Calculations on a periodically ordered alloy containing 1 Sn_In per 8 In lattice sites in InP in F-43m (charge-neutral In7SnP8 cell with F-43m symmetry, sheared on the (111) plane in the [11-2] direction, remaining stresses relaxed to zero) with r²SCAN yield a shortest interatomic distance d(In–P) at the highest stress for pairs that were neighbours before straining of 2.54 Å, a longest In-P distance at maximum stress among pairs that are neighbours in the undeformed lattice of 2.67 Å, a shortest interatomic distance d(Sn–P) at the highest stress for pairs that were neighbours before straining of 2.56 Å and a longest Sn-P distance at maximum stress among pairs that are neighbours in the undeformed lattice of 2.64 Å.